ordered Cd0.5Zn0.5F2, two-dimensional structure | DFT (PBEsol) | lattice parameter a 3.289 Å | cell length b 5.754 Å | average nearest-neighbor distance 2.081 Å | separation of the outermost nuclei along the surface normal 2.008 Å | shortest bond length from Cd to its first coordination sphere 2.228 Å | longest Cd bond length in the first coordination shell 2.247 Å
indium vanadium carbide InVC2 (P3m1), [0001] axis strained by +2%, remaining dimensions unchanged | DFT (PBE) | average nearest-neighbor distance 2.004 Å | shortest bond length from C to its first coordination sphere 1.833 Å | longest C bond length in the first coordination shell 2.238 Å
CoNi3Ge2Si2 (Pm) | DFT (PBEsol) | electronic DOS in a window of about ±0.2 eV centered on the Fermi energy 0.284 states/eV per atom
MgB2Br8 (P-3m1) | DFT (LDA) | directionally averaged hole effective mass (harmonic mean) 2.922 m_0
Li-Cu-Bi compound Li2CuBi (Fm-3m) | PET-OMat-S (machine-learned potential) | formation energy -0.18 eV/atom
ottemannite Sn2S3, ε_biax = +3% in the (010) plane, all other strains zero | DFT (r2SCAN) | calculated energy gap 0.92 eV; vs measured: unstrained Sn2S3 (Pnma): band gap = 1.1 eV (single crystal, 300 K, indirect, XPS and IPES)
Ru-Ir compound RuIr (P-6m2), (0001) plane strained biaxially by -3.6% | CHGNet 0.3.0 (machine-learned potential) (remark: without LO-TO splitting) | highest-frequency Γ mode without LO–TO splitting 168 1/cm
Ta-Re compound TaRe2 (I4/mmm) | DFT (PBE) | formation energy -0.12 eV/atom
ordered Ge0.25Si0.75O2 (P312), ordered, space group P312, 38% unlike pairs | DFT (r2SCAN) | ΔE relative to the P3 configuration -0.693 meV atom⁻¹
InGaAl2Se6 (P-3m1) | DFT (PBEsol) | crystal density 5.035 g/cm³ | average nearest-neighbor distance 2.524 Å | lattice parameter a 3.844 Å | lattice parameter c 18.35 Å | average distance from the Se site to its first coordination shell 2.537 Å
ordered Mg0.25Cd0.25Zn0.5Te (Pm) | PBE0@PBE | calculated energy gap 2.78 eV
Rb4PCl (P-6m2), under 0.5 GPa pressure | revPBE (remark: doubtful: the gap is so narrow that the bands may be crossed or inverted) | calculated energy gap 0.11 eV
hafnium tantalum carbide HfTaC2 (R-3m) | optB88-vdW | electronic DOS in a window of about ±0.2 eV centered on the Fermi energy 0.289 states/eV per atom | average Fermi velocity 7.248 10⁵ m/s
Al2NP (P3m1), (0001) plane strained biaxially by +2.4% | RPBE | strain energy Es 11.43 meV atom⁻¹ | direction-averaged in-plane stress σip (positive for tension) 4.786 GPa
Pt3NiGeSi3 (Pm) | PW91 | formation energy -0.52 eV/atom
VZrCN (R3m) | PET-OMAD-S (machine-learned potential) | atomic volume 10.4 Å3/atom
ordered PbHf0.5Ti0.5O3 (P4mm), (100) plane strained biaxially by +0.75% | DFT (r2SCAN) | atomic volume 13.7 Å3/atom
FeB-type TiSi | DFT (LDA) | electronic DOS in a window of about ±0.2 eV centered on the Fermi energy 0.291 states/eV per atom
HfSi2O6 (C222), (100) plane strained biaxially by -2.4% | DFT (PBEsol) | atomic volume 16.5 Å3/atom
Rh-Co compound RhCo2 (P-6m2), [0001] axis strained uniaxially by +2% | DFT (PBE) | lattice parameter a 2.603 Å | lattice parameter c 25.32 Å | crystal density 9.871 g/cm³ | average nearest-neighbor distance 2.535 Å | shortest bond length from Rh to its first coordination sphere 2.603 Å | longest Rh bond length in the first coordination shell 2.655 Å
lithium platinum fluoride Li2PtF6 (P4_2/mnm), (001) plane strained biaxially by +3% | PW91 (remark: doubtful) | directionally averaged hole effective mass (harmonic mean) 8.205 m_0
AsP, two-dimensional structure, isotropic in-plane strain of -1.5% | HSE06@PBE | valence band maximum below the vacuum level 4.61 eV
gold indium oxide AuInO3 (C2/c), (010) plane strained biaxially by -1% | PET-MAD-S 1.6 (machine-learned potential) | atomic volume 13.2 Å3/atom
ordered K0.5Na0.5LiSe (P4mm), (001) plane strained biaxially by +2% | DFT (PBE) | static k value 13.1